GGA-PBEsol predicts that In1 Sn1 (Pm-3m) has a volume of 25.9 Å³ per atom. PET-OMat-S (machine-learned potential) predicts that Nb1 Sc1 Si2 (Amm2) (remark: without LO-TO splitting) has a highest Γ-point phonon frequency of 362 cm^-1. r²SCAN gives an atomically thin sheet of Bi2 Ge1 S2 Te2 (uniaxially strained in-plane by +0.8%, normal to a shortest lattice vector) (remark: doubtful) a VBM depth below vacuum of 5.78 eV. MACE-MPA-0 (machine-learned potential) gives ordered In0.5Ga0.25Al0.25N (Pm) (ε_biax = +3% in the (010) plane) a strain energy per atom of 20.64 meV/atom and an average in-plane stress (tensile positive) of 8.121 GPa.